DFT results

[HSE06 with spin-orbit coupling where it matters, at 300 K] B20 osmium monosilicide: conduction-band DOS effective mass from HSE06 = 3.79 m₀
[r²SCAN] tetragonal LaCuSbO in #129: Allen-Dynes logarithmic average frequency ωln calculated with the r2SCAN functional = 6.3 meV, λL (clean limit, r2SCAN) = 71 nm, coherence length ξ of the defect-free superconductor calculated with the r2SCAN functional = 655 nm, λ⟨ω²⟩ (r2SCAN) = 79 meV²
[r2SCAN+rVV10] monoclinic Hg2Cd2TeSe3 in #5: total magnetic moment per atom = 0.0 μB per atom
[r2SCAN+rVV10] rhombohedral NaTaN2 in #166: calculated energy band gap = 1.6 eV
[r2SCAN+U] tetragonal Cr2TeO6 in #136, (210) facet (remark: may be polar): surface energy per unit area = 1.6 J/m^2
[r²SCAN] monoclinic NdFeGe2 in #11 (remark: 4f moments left out): total magnetic moment per atom = 0.0 μB per atom
[r²SCAN] Cu3Zn in P-6m2: ⟨ε2^inter⟩ (λ = 800–2500 nm) = 22.8, volume-normalized absorption cross-section of a small spherical particle in water, averaged over λ = 700–1350 nm = 2.5 μm² per μm³, volume-normalized absorption cross-section of a small spherical particle in water, averaged over λ = 400–700 nm = 20.4 μm² per μm³
[r²SCAN] orthorhombic Mo2CoB2 in #71, (112) facet, NSP calculation: surface energy per unit area = 3.2 J/m^2
[r²SCAN] cubic Li3YMg4 in #229: average volume per atom = 24 Å^3/atom
[r2SCAN+rVV10] orthorhombic Rb2SiAs2 in #72: shear modulus μ = 9 GPa, elastic modulus = 25 GPa
[r²SCAN] hexagonal MnNiGa: total magnetic moment per atom = 1.3 μB per atom
[r2SCAN+rVV10] chalcopyrite CuBS2: ΔHf = -0.5 eV per atom
[r²SCAN] trigonal Li2CeN2 in #164, (0001) facet: E_vac − E_VBM = 2.8 eV
[r2SCAN's bands fitted to HSE06's (with spin-orbit coupling)] stannite-type CuZn2GaSe4: band gap used in the calculation (HSE06 with spin-orbit coupling) = 1.77 eV
[r²SCAN] CaSe2 in I4/mcm: mass density = 4.46 g cm⁻³, crystal binding energy relative to isolated atoms = 3.87 eV per atom
[r²SCAN] rhombohedral ordered Hf0.5Zr0.5N in #166: average volume per atom = 12 Å^3/atom